Simulation summary

Calculations on ordered CdS0.75Se0.25 (11-20) (P3m1) (thickness t = 10.6 Å) with DFT-PBE yield a mean distance to the closest neighbouring atom of 2.536 Å, a slab thickness between the outermost nuclei of 9.151 Å and a min. internuclear distance of 2.463 Å.

With DFT-PBEsol, we obtain for ordered W0.5Mo0.5Ge (10-10) (P-3m1) (thickness t = 5.4 Å) a mean distance to the closest neighbouring atom of 2.589 Å, a slab thickness between the outermost nuclei of 4.779 Å and a min. internuclear distance of 2.577 Å.

Calculations on CoNiCu (010) (Imm2) (thickness t = 5.4 Å) with DFT-PBE yield a mean distance to the closest neighbouring atom of 2.474 Å, a slab thickness between the outermost nuclei of 3.620 Å and a min. internuclear distance of 2.455 Å.

With DFT-PBEsol, we obtain for ordered Mg0.25Zn0.75O (010) (Cm) (thickness t = 4.9 Å) a mean distance to the closest neighbouring atom of 1.894 Å, a slab thickness between the outermost nuclei of 3.271 Å and a min. internuclear distance of 1.853 Å.

Calculations on the (010) surface of Pt2GeSi (Pmc21) (12.2 Å film) with DFT-PBE yield a mean distance to the closest neighbouring atom of 2.419 Å, a slab thickness between the outermost nuclei of 10.70 Å and a min. internuclear distance of 2.338 Å.

With DFT (LDA), we obtain for the (110) surface of PtCu (P4mm) (3.9 Å film) a mean distance to the closest neighbouring atom of 2.476 Å, a slab thickness between the outermost nuclei of 2.331 Å and a min. internuclear distance of 2.402 Å.

Calculations on ordered GeSe0.5Te0.5 (010) (Cm) (thickness t = 10.1 Å) with DFT-r2SCAN yield a mean distance to the closest neighbouring atom of 2.570 Å, a slab thickness between the outermost nuclei of 8.241 Å and a min. internuclear distance of 2.376 Å.

Calculations on ordered Ta0.5Nb0.5P (010) (Pc) (thickness t = 18.7 Å) with DFT-r2SCAN yield a mean distance to the closest neighbouring atom of 2.501 Å, a slab thickness between the outermost nuclei of 17.81 Å and a min. internuclear distance of 2.381 Å.

With DFT-PBEsol, we obtain for a slab cut parallel to the (001) plane of dicalcium cuprate (Ca2CuO3) (ca. 12 Å thick, outermost calcium exchanged for strontium) a mean distance to the closest neighbouring atom of 2.083 Å, a vertical height h between the lowest and highest atoms of 10.02 Å and a nearest-neighbour distance from a substitution site to the rest of the slab of 2.490 Å.

With DFT-r2SCAN, we obtain for ordered InP0.75As0.25 (010) (Cm) (thickness t = 6.3 Å) a mean distance to the closest neighbouring atom of 2.540 Å, a slab thickness between the outermost nuclei of 4.791 Å and a min. internuclear distance of 2.496 Å.

With rev-vdW-DF2, we obtain for a nanosheet of TiCrS4 (P2/m) (thickness 1 layer) a mean distance to the closest neighbouring atom of 2.358 Å, a vertical height h between the lowest and highest atoms of 2.897 Å, a cell length a of 3.339 Å and a lattice parameter b of 5.620 Å.

With DFT-PBEsol, we obtain for ScInAlN3 (010) (Imm2) (thickness t = 6.7 Å) a mean distance to the closest neighbouring atom of 2.133 Å, a slab thickness between the outermost nuclei of 4.598 Å and a min. internuclear distance of 2.055 Å.

Calculations on a sheet of Ge5SiAsP5 (Cm) (2 layers) with PBE+D3(BJ) yield a mean distance to the closest neighbouring atom of 2.344 Å, a vertical height h between the lowest and highest atoms of 11.19 Å and an avg. interlayer spacing of 6.220 Å.

Calculations on hcp hafnium (10-10) (P63/mmc) (thickness t = 8.2 Å) with DFT-PBEsol yield a mean distance to the closest neighbouring atom of 3.024 Å, a slab thickness between the outermost nuclei of 6.163 Å and a min. internuclear distance of 3.022 Å.

With DFT-PBEsol, we obtain for B2CS (11-20) (R3m) (thickness t = 5.8 Å) a mean distance to the closest neighbouring atom of 1.616 Å, a slab thickness between the outermost nuclei of 4.792 Å and a min. internuclear distance of 1.466 Å.

With DFT-PBEsol, we obtain for the (100) surface of hafnium germanate (HfGeO4) (I-4m2) (thickness t = 7.7 Å) a mean distance to the closest neighbouring atom of 1.866 Å, a slab thickness between the outermost nuclei of 6.149 Å and a min. internuclear distance of 1.747 Å.

Calculations on ordered In0.4Ga0.4Al0.2As (11-20) (R3m) (thickness t = 4.2 Å) with DFT-PBE yield a mean distance to the closest neighbouring atom of 2.489 Å, a slab thickness between the outermost nuclei of 2.922 Å and a min. internuclear distance of 2.418 Å.

Calculations on orthorhombic SrCuO2 (001) (thickness t = 8.0 Å) with DFT-PBE yield a mean distance to the closest neighbouring atom of 2.038 Å, a slab thickness between the outermost nuclei of 6.123 Å and a min. internuclear distance of 1.877 Å.

Calculations on a sheet of PbNiI4 (C2/m) (1 layer) with rev-vdW-DF2 yield a mean distance to the closest neighbouring atom of 2.863 Å, a vertical height h between the lowest and highest atoms of 3.531 Å, a cell length a of 4.147 Å and a lattice parameter b of 7.716 Å.

Calculations on ordered ZnS0.5Se0.5 (010) (Cm) (thickness t = 9.7 Å) with DFT-PBEsol yield a mean distance to the closest neighbouring atom of 2.317 Å, a slab thickness between the outermost nuclei of 8.238 Å and a min. internuclear distance of 2.236 Å.

With DFT-PBE, we obtain for the (111) surface of auricupride (AuCu3) (thickness t = 4.4 Å) a mean distance to the closest neighbouring atom of 2.632 Å, a slab thickness between the outermost nuclei of 2.455 Å and a min. internuclear distance of 2.613 Å.

With DFT-PBEsol, we obtain for Fe3NiSi2 (010) (Amm2) (thickness t = 5.8 Å) a mean distance to the closest neighbouring atom of 2.331 Å, a slab thickness between the outermost nuclei of 4.147 Å and a min. internuclear distance of 2.249 Å.

With DFT-PBEsol, we obtain for the (11-20) surface of CoPdNi (P3m1) (6.5 Å film) a mean distance to the closest neighbouring atom of 2.394 Å, a slab thickness between the outermost nuclei of 5.403 Å and a min. internuclear distance of 2.312 Å.

With DFT-PBE, we obtain for Ni2AlAs (100) (Pmn21) (thickness t = 3.5 Å) a mean distance to the closest neighbouring atom of 2.296 Å, a slab thickness between the outermost nuclei of 2.242 Å and a min. internuclear distance of 2.269 Å.

With DFT-PBEsol, we obtain for Ta5MoC6 (100) (C2/m) (thickness t = 9.4 Å) a mean distance to the closest neighbouring atom of 2.144 Å, a slab thickness between the outermost nuclei of 8.008 Å and a min. internuclear distance of 2.083 Å.

With DFT-PBEsol, we obtain for TaVC2 (110) (P4/mmm) (thickness t = 6.5 Å) a mean distance to the closest neighbouring atom of 2.081 Å, a slab thickness between the outermost nuclei of 4.461 Å and a min. internuclear distance of 1.965 Å.

Calculations on the (100) surface of Sr2TiSnO6 (I4/m) (8.5 Å film) with DFT-PBE yield a mean distance to the closest neighbouring atom of 2.057 Å, a slab thickness between the outermost nuclei of 7.915 Å and a min. internuclear distance of 1.765 Å.

With DFT-r2SCAN, we obtain for ZrSSe (110) (Imma) (thickness t = 5.3 Å) a mean distance to the closest neighbouring atom of 2.474 Å, a slab thickness between the outermost nuclei of 3.202 Å and a min. internuclear distance of 2.414 Å.

With DFT-PBEsol, we obtain for the (10-10) surface of Zr2NbC2N (P-3m1) (5.6 Å film) a mean distance to the closest neighbouring atom of 2.096 Å, a slab thickness between the outermost nuclei of 4.295 Å and a min. internuclear distance of 2.045 Å.

With DFT-PBE, we obtain for wurtzite zinc oxide (10-10) (thickness t = 14.2 Å) a mean distance to the closest neighbouring atom of 1.952 Å, a slab thickness between the outermost nuclei of 12.28 Å and a min. internuclear distance of 1.863 Å.

With DFT-PBEsol, we obtain for Si2CGe (11-20) (P3m1) (thickness t = 5.2 Å) a mean distance to the closest neighbouring atom of 1.989 Å, a slab thickness between the outermost nuclei of 4.748 Å and a min. internuclear distance of 1.802 Å.

Calculations on the (0001) surface of aluminum sulfide (Al2S3) (R-3c) (thickness t = 5.4 Å) with DFT-PBEsol yield a mean distance to the closest neighbouring atom of 2.239 Å, a slab thickness between the outermost nuclei of 2.933 Å and a min. internuclear distance of 2.194 Å.